scandium(III) telluride (Sc2Te3) (R-3m, No. 166) was studied in HSE06 hybrid DFT, where its calculated band gap equals 1.10 eV.

Within r2SCAN meta-GGA, Zr3MnPd12 (P4/mmm, No. 123) is found to have an energy of formation of -0.74 eV per atom.

Within r²SCAN+rVV10, C10H18CuN2O8 (P21/c, No. 14) is found to have a field gradient Vzz (N) of -7.72 ×10²¹ V/m², a field gradient's asymmetry (N) of 0.10, a quadrupole coupling size (N) of 3.82 MHz, a highest NQR line (N) of 2.96 MHz, a field gradient Vzz (Cu) of -18.4 ×10²¹ V/m² and a field gradient's asymmetry (Cu) of 0.11.

Within r2SCAN meta-GGA, Ir2Al3 (P-3m1, No. 164) is found to have a unscreened plasma energy of free electrons of 5.93 eV, a least unscreened plasma energy over polarisations of 4.97 eV, a lowest plasmon of 20.59 eV, a plasmonic quality −ε1/ε2 at 633 nm of 0.48, a sunlight absorbed by an opaque piece of 38 % and a daylight through a 10 nm film of 35 %.

Ba2AgAu4Sb3 (P-4m2, No. 115) was studied in r²SCAN+rVV10, where its volume equals 25.6 Å³ per atom.

Within r2SCAN meta-GGA, YAcCu2Ge2 (P-3m1, No. 164) is found to have an electrons per atom (filled shells, Cu 3d) of 9.7, a band centre from the Fermi level (filled shells, Cu 3d) of -3.38 eV, an electrons per atom (filled shells, Ge 4s) of 1.4, a band centre from the Fermi level (filled shells, Ge 4s) of -8.78 eV, an electrons per atom (filled shells, Ge 4p) of 3.4 and a band centre from the Fermi level (filled shells, Ge 4p) of -2.53 eV.

NiGa2 (I4/mmm, No. 139) was studied in r2SCAN meta-GGA, where its colour CIELAB (L*) equals 77, its colour CIELAB (a*) equals 2, its colour CIELAB (b*) equals 3 and its colour CIELAB (C*) equals 3.

Within HSE06 hybrid DFT, Cs3SmP2S8 (P21/c, No. 14) (remark: 4f levels left out) is found to have a calculated band gap of 3.22 eV.

Zr3PdAl3Ge2 (P-62m, No. 189) was studied in r2SCAN meta-GGA, where its interband ε2 (0.5 eV) equals 56, its interband ε2 (0.75 eV) equals 37, its interband ε2 (1 eV) equals 28, its interband ε2 (1.25 eV) equals 29, its interband ε2 (1.5 eV) equals 22 and its interband ε2 (2 eV) equals 25.

V8CN2 (C2/m, No. 12) was studied in r2SCAN meta-GGA, where its energy of formation equals -0.68 eV per atom.

Within r2SCAN meta-GGA, MnRhZn (Cm) is found to have a states at the Fermi level per eV per atom of its element (Mn 3d) of 0.26, a states at the Fermi level per eV per atom of its element (Rh 4d) of 0.38 and a states at the Fermi level per eV per atom of its element (Zn 3d) of 0.008.

Within r2SCAN meta-GGA, LaPdAu (Cmcm, No. 63) is found to have a resistivity times mean free path along worst axis of 23.7 ×10⁻¹⁶ Ω m².